Simulation summary

crystal  space group  system  method  remark  (0/-) level relative to the valence band maximum [eV]  (0/-) level's depth below the conduction band minimum [eV]  (-/3-) level relative to the valence band maximum [eV]  (-/3-) level's depth below the conduction band minimum [eV]
HfO2  Pca21  Ir replacing Hf  r2SCAN with HSE06 band edges  further charges may be stable  2.62  3.46  4.00  2.08